Task: estimate the LDA result for Zr2Ti3Ir (R-3m, rhombohedral).
Answer: average DOS within approximately ±0.2 eV of the Fermi level 1.123 states/eV per atom

Q: What does LDA give for VRh (Pm-3m)?
A: The average DOS within approximately ±0.2 eV of the Fermi level is 1.722 states/eV per atom, the avg. Fermi velocity v_F is 2.934 10⁵ m/s, the spin polarisation in the vicinity of the Fermi level is 30.60 % and the highest spin moment of any atom is 1.038 μ_B.

Q: What does r²SCAN give for LuCuCd (P63/mmc)?
A: The average DOS within approximately ±0.2 eV of the Fermi level is 0.594 states/eV per atom.

Task: estimate the LDA+U result for Gd2La2ON3 (Pm).
Answer: average DOS within approximately ±0.2 eV of the Fermi level 0.184 states/eV per atom, spin polarisation in the vicinity of the Fermi level 3.57 % and highest spin moment of any atom 6.889 μ_B

Q: What does HSE06 give for Pt5GaP (P4/mmm, tetragonal) (cell parameters taken from Pt5SnP)?
A: The average DOS within approximately ±0.2 eV of the Fermi level is 0.124 states/eV per atom.

Task: estimate the r²SCAN result for Ca2Cu2BiAs (P-6m2).
Answer: average DOS within approximately ±0.2 eV of the Fermi level 0.142 states/eV per atom

Task: estimate the r²SCAN result for molybdenum hemicarbide (Mo2C) (P-3m1, trigonal) (cell parameters taken from Ta2C).
Answer: average DOS within approximately ±0.2 eV of the Fermi level 0.590 states/eV per atom, avg. Fermi velocity v_F 5.494 10⁵ m/s, directionally averaged bare plasma frequency 6.055 eV, unscreened plasma energy in the basal plane 5.667 eV, ħω_p,c 6.763 eV and product of resistivity and electron mean free path, averaged over directions 8.129 10⁻¹⁶ Ω m²

Task: estimate the HISS result for VN2S6 (R3, rhombohedral) (+2.25% (0001) biaxial strain, out-of-plane dimension fixed).
Answer: average DOS within approximately ±0.2 eV of the Fermi level 0.309 states/eV per atom

Task: estimate the r²SCAN+SOC result for AgAl7 (Fm-3m).
Answer: average DOS within approximately ±0.2 eV of the Fermi level 0.277 states/eV per atom

Q: What does r²SCAN give for Sc2AuCuGe2 (P3m1, trigonal)?
A: The average DOS within approximately ±0.2 eV of the Fermi level is 0.219 states/eV per atom.

Task: estimate the LDA result for AlZnSn (P63mc, hexagonal).
Answer: average DOS within approximately ±0.2 eV of the Fermi level 0.329 states/eV per atom

Q: What does HSE06 give for Sn2AsS (R-3m, rhombohedral)?
A: The average DOS within approximately ±0.2 eV of the Fermi level is 0.420 states/eV per atom.